Calculated properties

Mo self-diffusion along the coincidence interface of Mo(110) with N-terminated TiN(111), matched at 14:13 surface cells, rotated by 0.8°, TiN strained by 0.2% and -2.7% by RPBE (remark: the same calculation in r2SCAN missed its lab check; an idealized interface; may depend on the cell's width) → molybdenum vacancy formation energy 1.19 eV, Mo self-interstitial formation energy 3.32 eV